First-principles data

| Formula | Symmetry | Theory | Remark | Result |
|---|---|---|---|---|
| Ag<sub>2</sub>SnTe<sub>2</sub>Se | Cmc2<sub>1</sub>, orthorhombic | r²SCAN+rVV10 | - | selenium electric field gradient (V<sub>zz</sub>) -25.2 ×10²¹ V/m²; Se quadrupolar asymmetry parameter η<sub>Q</sub> 0.69 |
| SrIn<sub>6</sub>Sn<sub>2</sub> | P4/mmm, tetragonal | DFT-r2SCAN | - | strontium electric field gradient (V<sub>zz</sub>) 3.66 ×10²¹ V/m²; Sr quadrupolar asymmetry parameter η<sub>Q</sub> 0.00; absolute value of the nuclear quadrupole coupling constant of strontium 27.0 MHz; highest-frequency Sr NQR line 4.50 MHz; tin electric field gradient (V<sub>zz</sub>) 11.1 ×10²¹ V/m²; Sn quadrupolar asymmetry parameter η<sub>Q</sub> 0.00 |
| C4H18Ca2Cl4O8 | P21/c | r²SCAN+rVV10 | - | calcium electric field gradient (V<sub>zz</sub>) -2.40 ×10²¹ V/m²; Ca quadrupolar asymmetry parameter η<sub>Q</sub> 0.60; absolute value of the nuclear quadrupole coupling constant of calcium 2.37 MHz; highest-frequency Ca NQR line 0.488 MHz |
| SrFeSbO<sub>5</sub> | C2/c, monoclinic | r²SCAN+U | - | strontium electric field gradient (V<sub>zz</sub>) 12.3 ×10²¹ V/m²; Sr quadrupolar asymmetry parameter η<sub>Q</sub> 0.07; absolute value of the nuclear quadrupole coupling constant of strontium 91.0 MHz; highest-frequency Sr NQR line 15.2 MHz; iron electric field gradient (V<sub>zz</sub>) 2.89 ×10²¹ V/m²; Fe quadrupolar asymmetry parameter η<sub>Q</sub> 0.99 |
| Ni8Pt2Sn | C2/m | DFT-r2SCAN | - | tin electric field gradient (V<sub>zz</sub>) -1.47 ×10²¹ V/m²; Sn quadrupolar asymmetry parameter η<sub>Q</sub> 0.89 |
| MgIr<sub>2</sub>Ga | P4/mmm, tetragonal | DFT-r2SCAN | - | magnesium electric field gradient (V<sub>zz</sub>) -0.61 ×10²¹ V/m²; Mg quadrupolar asymmetry parameter η<sub>Q</sub> 0.00; absolute value of the nuclear quadrupole coupling constant of magnesium 2.93 MHz; highest-frequency Mg NQR line 0.880 MHz; gallium electric field gradient (V<sub>zz</sub>) 2.63 ×10²¹ V/m²; Ga quadrupolar asymmetry parameter η<sub>Q</sub> 0.00 |
| SnGe2As3 | C2/m | r²SCAN+rVV10 | - | tin electric field gradient (V<sub>zz</sub>) -5.31 ×10²¹ V/m²; Sn quadrupolar asymmetry parameter η<sub>Q</sub> 0.82 |
| CaYAgTe<sub>2</sub>S | Cmcm, orthorhombic | r²SCAN+rVV10 | - | silver electric field gradient (V<sub>zz</sub>) -0.23 ×10²¹ V/m²; Ag quadrupolar asymmetry parameter η<sub>Q</sub> 0.58; calcium electric field gradient (V<sub>zz</sub>) -0.71 ×10²¹ V/m²; Ca quadrupolar asymmetry parameter η<sub>Q</sub> 0.10; absolute value of the nuclear quadrupole coupling constant of calcium 0.698 MHz; highest-frequency Ca NQR line 0.149 MHz |
| Y<sub>2</sub>CoSi<sub>3</sub> | P6/mmm, hexagonal | DFT-r2SCAN | - | cobalt electric field gradient (V<sub>zz</sub>) 3.50 ×10²¹ V/m²; Co quadrupolar asymmetry parameter η<sub>Q</sub> 0.00; absolute value of the nuclear quadrupole coupling constant of cobalt 35.5 MHz; highest-frequency Co NQR line 7.61 MHz; silicon electric field gradient (V<sub>zz</sub>) -2.09 ×10²¹ V/m²; Si quadrupolar asymmetry parameter η<sub>Q</sub> 0.82 |
| Li<sub>2</sub>AgNpO<sub>6</sub> | C2/m, monoclinic | DFT-r2SCAN | Its Ag is formally divalent, but has no moment here. Opposed spins weren't tried, and may lie lower and have a far wider gap, so this state and its values may be false | lithium electric field gradient (V<sub>zz</sub>) 0.142 ×10²¹ V/m²; Li quadrupolar asymmetry parameter η<sub>Q</sub> 0.12; absolute value of the nuclear quadrupole coupling constant of lithium 0.138 MHz; highest-frequency Li NQR line 0.069 MHz; silver electric field gradient (V<sub>zz</sub>) 3.50 ×10²¹ V/m²; Ag quadrupolar asymmetry parameter η<sub>Q</sub> 0.95 |
| TlBa2Cu2CmO7 | Pmm2 | r²SCAN+U | - | copper electric field gradient (V<sub>zz</sub>) -8.15 ×10²¹ V/m²; Cu quadrupolar asymmetry parameter η<sub>Q</sub> 0.04; absolute value of the nuclear quadrupole coupling constant of copper 43.4 MHz; highest-frequency Cu NQR line 21.7 MHz |
| Y<sub>2</sub>AuGe | Amm2, orthorhombic | DFT-r2SCAN | - | germanium electric field gradient (V<sub>zz</sub>) -5.46 ×10²¹ V/m²; Ge quadrupolar asymmetry parameter η<sub>Q</sub> 0.18; absolute value of the nuclear quadrupole coupling constant of germanium 25.9 MHz; highest-frequency Ge NQR line 4.30 MHz |
| CsH2Br3 | C2/c | r²SCAN+rVV10 | - | cesium electric field gradient (V<sub>zz</sub>) 4.26 ×10²¹ V/m²; Cs quadrupolar asymmetry parameter η<sub>Q</sub> 0.19; absolute value of the nuclear quadrupole coupling constant of cesium 0.354 MHz; highest-frequency Cs NQR line 0.075 MHz; hydrogen electric field gradient (V<sub>zz</sub>) 0.88 ×10²¹ V/m²; H quadrupolar asymmetry parameter η<sub>Q</sub> 0.04 |
| Sr2Pt3 | Immm | DFT-r2SCAN | - | strontium electric field gradient (V<sub>zz</sub>) -6.11 ×10²¹ V/m²; Sr quadrupolar asymmetry parameter η<sub>Q</sub> 0.37; absolute value of the nuclear quadrupole coupling constant of strontium 45.0 MHz; highest-frequency Sr NQR line 7.42 MHz |
| KTlTeO<sub>3</sub> | P-3, trigonal | DFT-r2SCAN | - | thallium electric field gradient (V<sub>zz</sub>) 1.09 ×10²¹ V/m²; Tl quadrupolar asymmetry parameter η<sub>Q</sub> 0.00; tellurium electric field gradient (V<sub>zz</sub>) -38.0 ×10²¹ V/m²; Te quadrupolar asymmetry parameter η<sub>Q</sub> 0.00; oxygen electric field gradient (V<sub>zz</sub>) 10.2 ×10²¹ V/m²; O quadrupolar asymmetry parameter η<sub>Q</sub> 0.13 |
| ordered CuTe<sub>0.5</sub>S<sub>0.5</sub> | P-4m2, tetragonal | DFT-r2SCAN | - | copper electric field gradient (V<sub>zz</sub>) -4.71 ×10²¹ V/m²; Cu quadrupolar asymmetry parameter η<sub>Q</sub> 0.80; absolute value of the nuclear quadrupole coupling constant of copper 25.0 MHz; highest-frequency Cu NQR line 13.8 MHz; tellurium electric field gradient (V<sub>zz</sub>) -20.6 ×10²¹ V/m²; Te quadrupolar asymmetry parameter η<sub>Q</sub> 0.00 |